We ran PET-OMat-S (machine-learned potential) on a (100) slab of Ge<sub>2</sub>Hf<sub>3</sub>Ni (Pnma) (10.6 Å thick) and found that its surface energy is 1.63 J m-2.